First-principles data

bare Mo(110), reaction triazole → C2H3N3* (with its ring open; triazole = 1,2,4-triazole), 1.12 nm² cell / optB88-vdW//r²SCAN+rVV10 (remark: not checked against measurements) / reaction energy (from the separated reactants to the adsorbed products, with the surface annealed): -4.04 eV